Computed values

[DFT-HSE06] monoclinic Sn4O7 (No. 14): computed least direct gap = 1.61 eV
[DFT-HSE06] monoclinic Bi3SbTe6 (No. 11): computed least direct gap = 1.00 eV
[DFT-HSE06] tetragonal La3BiThO4Te (No. 129): computed least direct gap = 0.88 eV, density = 7.88 g/cm³, energy above competing phases = 61 meV/atom
[r2SCAN+rVV10] tetragonal ZnBe2Se3 (No. 119): computed least direct gap = 3.23 eV
[DFT-HSE06] trigonal Ba2Pb(TeO3)3 (No. 143): computed least direct gap = 3.14 eV, computed band gap with spin-orbit coupling = 2.71 eV
[DFT-HSE06] tetragonal MgAl2SiAs4 (No. 111): computed least direct gap = 1.37 eV
[r2SCAN+U] orthorhombic MnSnGeO6 (No. 33): computed least direct gap = 2.04 eV, computed band gap with spin-orbit coupling = 2.04 eV
[DFT-HSE06] orthorhombic LaSc3Te6 (No. 36): computed least direct gap = 1.76 eV, density = 5.08 g/cm³, energy above competing phases = 12 meV/atom